DFT results

RPBE on rescaled PBEsol geometries predicts that decohesion at a (110) layer of antimony atoms substituting for iron in Fe [Im-3m] (Γ_Sb = 4.55 nm⁻² (1 per 4 primitive 2D cells), cell charge q = 0, cleaved between atomic planes spaced by 1.97 Å) (remark: not checked against measurements) has a change in the work of rigid separation from the pure host value, per antimony atom of -1.62 eV, a peak tensile stress in unrelaxed cleavage, approximated by the stress at PBEsol's peak-stress opening of 24.3 GPa and an estimated change in peak cohesive stress (σ_max − σ_max,pure)/σ_max,pure at the PBEsol peak-traction opening of -19.6 %.
r²SCAN+rVV10 on r²SCAN geometries gives decohesion at a (111) layer of antimony atoms substituting for silicon in Si [Fd-3m] (Γ_Sb = 1.95 nm⁻² (1 per 4 primitive 2D cells), cell charge q = 0, cleaved between atomic planes spaced by 2.36 Å) (remark: not checked against measurements) a change in the work of rigid separation from the pure host value, per antimony atom of -1.60 eV, a maximum traction under rigid separation (estimated at the r2SCAN peak-traction opening) of 19.6 GPa and a peak traction change Δσ_max/σ_max,0 relative to the pure crystal (estimated at the r²SCAN peak opening) of -13.8 %.
r²SCAN+rVV10 on r²SCAN geometries gives cleavage through a sheet of Sb on Al sites in the (111) plane of Al [Fm-3m] (3.63 Sb per nm² or 1 per 4 primitive cells of the plane, neutral cell, cut between atomic planes 2.30 Å apart) (remark: not checked against measurements) a change in the work of rigid separation from the pure host value, per antimony atom of -0.86 eV, a maximum traction under rigid separation (estimated at the r2SCAN peak-traction opening) of 9.79 GPa and a peak traction change Δσ_max/σ_max,0 relative to the pure crystal (estimated at the r²SCAN peak opening) of -30.1 %.